Crystal & Symmetry & Case & Functional & Remark & Result \\
\hline
bilayer of α-In2Se3-type Al2Se3 (fourfold side up) on α-In2Se3-type Al2Se3 (fourfold side down) midway between AbBcA BaCcB and AbBcA CbAaC stacking & - & stacking order: bottom → top, anions: uppercase & DFT-LDA & not checked against measurements & energy relative to AbBcA BaCcB stacking 14.10 meV per unit cell; interlayer spacing between the facing atomic planes 3.262 Å \\
BSG oxide with a 4:15 B-to-Si atomic ratio (simulation cell Si30B8O72) & - & reaction Si-O + HCl → Si-Cl + H-O of one molecule with one Si-O bond, at one 1.63 Å bond picked for a low product, with the attacked Si bonded to 4 O, and the leaving O to 1 B and 1 Si at an angle of 137° to the bond, at the transition state & r²SCAN+rVV10 & the glass is a bond-switching model & distance from the attacked Si to the leaving O 1.80 Å; distance from the attacked Si to the molecule's Cl 2.75 Å; distance from the molecule's Cl to the transferred H 1.57 Å; distance from the leaving O to the transferred H 1.14 Å \\
amorphous Ga-Zn oxide (Ga:Zn = 1:1) & - & Ga atom (bonded to 4 O at 1.82 to 1.90 Å) (the higher in coupling of 2 such), defect-free, quenched sample 7 & LAK on r²SCAN geometries & such values missed their lab check; a learned potential made the glass & quadrupole coupling C_Q of ⁷¹Ga 23.3 MHz \\
aluminum nitride & - & Sb_N, total magnetic moment 3 μB for q = +3 and 2 μB for q = +2 & HSE06 hybrid DFT & the spin is unsure; such barriers missed their lab check, and real ones can be far lower & classical capture barrier from the configuration-coordinate curves (hole capture at charge +2) 0.02 eV; Marcus capture barrier (hole capture at charge +2) 0.01 eV \\
amorphous In-Ga-Zn oxide (In:Ga:Zn = 1:4:1) & - & O atom (bonded to 2 Ga and 1 Zn; 2.16 Å from the defect) at interstitial H (charge -1; as a hydroxyl; nearest metals Ga at 2.5 Å, Ga at 2.7 Å, In at 2.7 Å, In at 2.7 Å and Zn at 2.8 Å) & r2SCAN meta-GGA & not checked against measurements; a learned potential made the glass; metals trap two of the electrons, and in HSE06 such forms are almost never as stable as charge +1; includes a lasting rearrangement of the glass; without the cell's charged background, about 0.2 eV higher per unit of positive charge; with the core hole its sign may differ & initial-state O 1s binding-energy shift (relative to its element's mean in the defect-free film) 0.06 eV; initial-state O 1s binding-energy shift (relative to the same atom without the defect) 0.11 eV \\
beta-Ga2O3 & C2/m & Al on Ga's site next to Li on Ga's site, charge 0, spin 1, on the Ga site with 4 O at a mean 1.84 Å and the Ga site with 6 O at a mean 2.00 Å, about C1 symmetry & HSE06 hybrid DFT & - & net spin on all the Al atoms -0.01 electrons; net spin on all the Ga atoms -0.04 electrons; net spin on all the Li atoms -0.01 electrons; net spin on all the O atoms 2.05 electrons \\
amorphous In-Ga-Zn oxide (In:Ga:Zn = 5:1:3) & - & metal with a share of the trapped electrons at an O vacancy (charge 0) & HSE06 ΔSCF on r²SCAN geometries & not checked against measurements; a learned potential made the glass; some sites may ionize in a larger cell; some sites aren't minima in HSE06 & core-level In 3d binding-energy shift (relative to its element's mean in the defect-free film, mean over 22 sites where that is In) -0.31 eV; core-level In 3d binding-energy shift (relative to its element's mean in the defect-free film, lowest of 22 sites where that is In) -0.84 eV; core-level In 3d binding-energy shift (relative to its element's mean in the defect-free film, highest of 22 sites where that is In) 0.13 eV; scatter (1σ) of the core-level In 3d binding-energy shift (over 22 sites where that is In) 0.27 eV; core-level In 3d binding-energy shift (relative to its element's mean in the defect-free film, mean over the 9 sites where it's bonded to 4 O) -0.28 eV \\
zinc-blende ZnS(110), with one H2S for each top Zn, a third of them split into SH and H & - & band of the wag of SH2 bonded to Zn (the lower in wavenumber of 2 such; one mode per cell) at the reacting site before the step S-H* + MoO2Cl2 → S-MoO2Cl* + HCl, 1.2 nm² cell & r²SCAN+rVV10 & not checked against measurements & infrared intensity (per cell, field normal to the surface) 1.2 km/mol \\
clean monoclinic ZrO2(-111) slab & - & O atom (bonded to 2 O, and to Zr of the surface) of intact adsorbed O3, areal coverage of 0.75 per square nanometer & r²SCAN on r²SCAN+rVV10 geometries & - & Bader charge of O (ground state) -0.11 e \\
W substituting for Al at the Σ9 (221)[1-10] symmetric tilt grain boundary in CsCl-type RuAl & - & 1.25 solute atoms per nm² & r2SCAN meta-GGA & the solute's site lies off the boundary plane & shortest W-Ru distance 2.50 Å; shortest W-Al distance 2.83 Å; Bader charge of the W solute 0.80 e; expansion normal to the boundary, relative to the clean one 0.04 Å \\
an antiparallel bilayer of CdI2-type CaBr2 sliding from AbC AcB to AbC BaC stacking & - & sites lettered from the bottom, anions in capitals & optB86b-vdW & the same calculation in r2SCAN+rVV10 missed its lab check; sensitive to the choice of valence shells & width of a shear domain wall (Frenkel-Kontorova model) 2.93 nm \\
chlorine diffusion from below toward the θ-CuAl2(001) surface with Al termination & - & 1.4 × 10¹⁴ Cl atoms/cm², migration from the most favorable site 2.15–5 Å deep to the most favorable one no deeper than 2.15 Å & BEEF-vdW on rescaled rev-vdW-DF2 geometries & not checked against measurements; metastable, as a structure with a displaced host atom lies lower & overall barrier (without zero-point energy) 0.59 eV \\
amorphous In-Zn oxide (In:Zn = 5:1) & - & O atom (neighbours In at 2.13 Å (which has 5 O), In at 2.16 Å (5 O), In at 2.28 Å (6 O), In at 2.38 Å (5 O); 2.61 Å from the defect) at interstitial H (charge -1; as H on metal; nearest metals In at 1.9 Å, In at 1.9 Å, In at 2.3 Å, In at 3.0 Å and Zn at 3.6 Å) & LAK on r²SCAN geometries & such values missed their lab check; a learned potential made the glass; usually not the lowest form at this charge & quadrupole coupling C_Q of ¹⁷O 2.94 MHz; field-gradient asymmetry η 0.06 \\
polar orthorhombic HfO2 (space group 29) with cation-site Er at 6.25% and compensating O vacancies on 1.56% of the O sublattice & - & (001)-oriented film at +2% epitaxial strain, biaxial, one Hf30Er2O63 special quasirandom structure, uniform switching through the Pbcm phase, oxygen ions passing through the cation planes & DFT (PBEsol) & not checked against measurements & switching barrier 168.5 meV per formula unit; energy of the reversed state relative to the start, with the dopants left in place 3.4 meV per formula unit; spontaneous polarization (half the charge switched along c) 69.2 μC/cm² \\
α-cristobalite SiO2(101) with 4.9 single silanols per nm² & - & reaction O-WF5* + AlMe3 → O-WMeF4* + AlMe2F (ligand swap with a co-reactant; following O-H* + WF6 → O-WF5* + HF; the grafted W is bonded to one O of the surface), 1.63 nm² cell & transition-state theory on rev-vdW-DF2//r²SCAN+rVV10 & not checked against measurements; a higher saddle may lie on the way; a lower path may exist & log10 of the rate of crossing the barrier in s⁻¹ (from the gas at 1 Torr, per free site, 100 °C) -1.4; log10 of the rate of crossing the barrier in s⁻¹ (from the gas at 1 Torr, per free site, 200 °C) -1.4; log10 of the rate of crossing the barrier in s⁻¹ (from the gas at 1 Torr, per free site, 300 °C) -1.4; log10 of the rate of crossing the barrier in s⁻¹ (from the gas at 1 Torr, per free site, 400 °C) -1.4; log10 of the rate constant of crossing the barrier in s⁻¹ (from the adsorbed state, 100 °C) 0.8; log10 of the rate constant of crossing the barrier in s⁻¹ (from the adsorbed state, 200 °C) 3.1 \\
the reaction HCN* → CH* + N* on Al-terminated D023-ZrAl3(110) & - & - & rev-vdW-DF2 & not checked against measurements & reaction energy (each species adsorbed separately) -0.84 eV \\
2×1-reconstructed (100) face of silicon with one hydrogen atom chemisorbed on every dimer atom & - & gain peak (mostly the antisymmetric C-H stretch of CH3 bonded to N) in the infrared difference spectrum (after less before, reacting groups only, field normal to the surface, 20 cm-1 line width) of the step Si-H* + Mo(NtBu)2(NMe2)2 → Si-Mo(NtBu)2(NMe2)* + HNMe2, cell area 1.2 nm² & r²SCAN+rVV10 & the product may have lower forms & harmonic wavenumber 3014 cm-1 \\
the reaction Rh(CH2CHCH2)(CO)2* → Rh(CH2CHCH)(CO)2* + H* on Rh(211) precovered with 7.5 CO per nm² & - & 1.07 nm² cell & rev-vdW-DF2 & this method missed its lab check on clean surfaces' barriers; the barrier may be too high, as the path starts above the reactants' lowest state; the layer rearranges into a higher form than its reference, and a lower one may exist; it binds differently on the clean surface & energy of the transition state less that on the clean surface, both relative to the gas 2.08 eV \\
baddeleyite-type hafnia & - & nearest-neighbor Ti_Hf–N_i pair, charge -1, on the O site with 3 Hf at 2.04 to 2.14 Å, atom: N with 1 O at 1.46 Å, 1 Ti at 1.98 Å and 2 Hf at 2.17 to 2.22 Å, part of the defect & PBEsol ΔSCF on r²SCAN geometries & such values missed their lab check & core-level N 1s binding-energy shift (relative to N on O's site at charge -1) 2.21 eV \\
BaZrO3 perovskite with combined Bi_Ba and K_Ba substitution (1 and 1 per 8 f.u.) & - & lowest-energy configuration found, zero stress, space group Pm, pseudocubic axes with a ≤ b ≤ c & PBEsol on r²SCAN+rVV10 geometries & this method missed its lab check & optical permittivity along a 5.03; optical permittivity along b 4.94; optical permittivity along c 4.95 \\
tetragonal (P42/nmc) ZrO2 with Al on 6.25% of the cation sites and compensating vacancies on 1.56% of the O sites, with the dopants filling adjacent cation planes in turn, normal to the polar phase's c axis & - & stress-free, Zr30Al2O63 cell & HSE06 hybrid DFT & the same calculation in r2SCAN+rVV10 missed its lab check & mean static permittivity (at fixed strain) 42.7; lowest principal static permittivity (at fixed strain) 19.4; middle principal static permittivity (at fixed strain) 52.9; highest principal static permittivity (at fixed strain) 55.9 \\
the reaction Ru(C2H5)Cp(CO)2* → Ru(C2H4)Cp(CO)2* + H* on Ru(10-15) precovered with 11.8 H per nm² & - & 1.69 nm² cell & harmonic transition-state theory on RPBE//rev-vdW-DF2 & the barrier may be too high, as the path starts above the reactants' lowest state; may be too fast, as any rise to the separated fragments isn't counted & log10 of the reaction probability per collision from the gas (300 °C, if the layer doesn't block it) -25.2 \\
a-In–Ga–Zn–O with cation ratio In:Ga:Zn = 1:1:4 & - & Zn atom (bonded to 4 O at 1.92 to 2.06 Å), quenched structure 6, no defects & LAK on r²SCAN geometries & such values missed their lab check; a learned potential made the glass & quadrupole coupling C_Q of ⁶⁷Zn 18.3 MHz \\
F/NH-terminated β-Si3N4(0001) (6.0 F/nm², 6.0 NH/nm²) & - & etch step (*N)2SiF2 + H2O(g) → (*N)SiF2(OH) + *NH (H2O breaking the Si-N back bond; once the site has reacted with 1 HF; the site also has a dative bond to *NH2), 1.50 nm² surface cell & transition-state theory on HSE06-D3(BJ)//r²SCAN+rVV10 with a ωB97M-V cluster correction & r2SCAN+rVV10 missed its lab check on barriers; a higher saddle may lie on the way; a lower path may exist & log10 of the rate of crossing the barrier in s⁻¹ (from the gas at 1 Torr, per free site, 25 °C) -13.6; log10 of the rate of crossing the barrier in s⁻¹ (from the gas at 1 Torr, per free site, 250 °C) -7.2; log10 of the rate of crossing the barrier in s⁻¹ (from the gas at 1 Torr, per free site, 600 °C) -3.8; log10 of the rate constant of crossing the barrier in s⁻¹ (from the adsorbed state, 25 °C) -9.4; log10 of the rate constant of crossing the barrier in s⁻¹ (from the adsorbed state, 250 °C) -0.9; log10 of the rate constant of crossing the barrier in s⁻¹ (from the adsorbed state, 600 °C) 3.6 \\
gas-phase dissociative electron attachment e⁻ + LaH(NMe2)2 → La(NMe2)2 + H⁻ & - & - & B2GP-PLYP-D3(BJ)//ωB97X-D3(BJ) & not checked against measurements & thermochemical threshold energy at 0 K 2.27 eV \\
non-crystalline In-Zn oxide of metal composition In:Zn = 1:1 & - & O atom (bonded to 2 In and 2 Zn; 3.56 Å from the defect) (the higher in coupling of 2 such) at an O vacancy (charge +2; the missing O was bonded to 1 In and 2 Zn; nearest metals Zn at 2.0 Å, Zn at 2.1 Å, In at 2.2 Å, Zn at 3.4 Å and Zn at 3.6 Å) & HSE06 on r²SCAN geometries & such values missed their lab check; a learned potential made the glass; the sign means little, as η is near 1 & quadrupole coupling C_Q of ¹⁷O 2.76 MHz \\
substrate-free Hf0.5Zr0.5O2 film with a thickness of 6 cation layers, cut parallel to the (001) plane of the polar Pca21 crystal & - & P along c, Hf/Zr alternating planes, 1×2, +P face capped with 2 OH⁻ and −P face with 2 H⁺, 1×Be_Hf and 1×V_O per 53 Å² cell, dopants in the centre layers & one-shot HSE06 on r²SCAN+rVV10 orbitals and geometries & not checked against measurements; the doped film is only metastable; sensitive to the arrangement of H; the k-mesh can miss a band edge & ionisation energy (polarization's positive face) 7.87 eV; ionisation energy (polarization's negative face) 6.15 eV; electron affinity (polarization's positive face) 3.04 eV; electron affinity (polarization's negative face) 1.31 eV; calculated band gap (counting any surface states) 4.84 eV \\
cation-codoped polar orthorhombic HfO2 containing Ba (3.12% of cation sites) and Ta (6.25% of cation sites) & - & 0 GPa, Hf29Ta2BaO64 quasirandom supercell, single configuration & r²SCAN+rVV10 & - & density 10.385 g/cm³; effective polar phonon frequency 298 cm-1 \\
*Ti(CH3)Cl3 → *Ti(CH3)Cl2 + *Cl on the N/Ti-terminated TiN(100) facet & - & - & r²SCAN+rVV10//rev-vdW-DF2 & this method puts whole depositions too far uphill & reaction energy (each species adsorbed separately) 0.93 eV \\
amorphous In2O3 & - & In atom (bonded to 6 O; to 5 O without the defect; 2.93 Å from the defect) at interstitial H (charge -1; as a hydroxyl; nearest metals In at 2.4 Å, In at 2.5 Å, In at 2.7 Å, In at 2.9 Å and In at 2.9 Å) & r2SCAN meta-GGA & not checked against measurements; a learned potential made the glass; it may ionize in a larger cell; metals trap two of the electrons, and in HSE06 such forms are almost never as stable as charge +1; includes a lasting rearrangement of the glass; without the cell's charged background, about 0.2 eV higher per unit of positive charge; with the core hole its sign may differ & initial-state In 1s binding-energy shift (relative to its element's mean in the defect-free film) -0.21 eV; initial-state In 1s binding-energy shift (relative to the same atom without the defect) -0.11 eV \\
Al(CH3)Cl2 adsorbed on Al/Cu-terminated η2-CuAl(001) (axes b < c < a) & - & - & RPBE//rev-vdW-DF2 & the same calculation in rev-vdW-DF2 missed its lab check on binding energies & harmonic free energy of adsorption at 10 Pa (200 °C) 0.08 eV; harmonic free energy of adsorption at 10 Pa (300 °C) 0.34 eV; harmonic free energy of adsorption at 10 Pa (400 °C) 0.61 eV \\
tetragonal (P42/nmc) ZrO2 with Al on 12.5% of the cation sites and compensating vacancies on 3.12% of the O sites & - & clamped to the polar phase's (001) plane at +2% biaxial strain, in its own lowest orientation, one quasi-random Zr28Al4O62 cell & r²SCAN+rVV10 & not checked against measurements; the tetragonal cell is distorted, and is tetragonal only on average & shortest edge of the pseudocubic cell 5.024 Å; middle edge of the pseudocubic cell 5.115 Å; longest edge of the pseudocubic cell 5.382 Å \\